| crystal | system | functional | remark | core-level Mo 3d5/2 binding energy (from the Fermi level, calibrated to one measured line) [eV] | core-level Mo 3d5/2 binding-energy shift (relative to the substrate's own line) [eV] |
|---|---|---|---|---|---|
| bare Mo(110) | surface Mo atom (bonded to 10 Mo, and to O of the adsorbate; 0.1 Å above the adsorbate-free surface's top heavy atom; one of 2 alike) beside the adsorbed product of the step OMe* → O* + CH3* (earlier: OMe is adsorbed alone), coverage 0.89 per nm² | PBEsol ΔSCF on r²SCAN+rVV10 geometries | the product may have lower forms | 228.00 | 0.10 |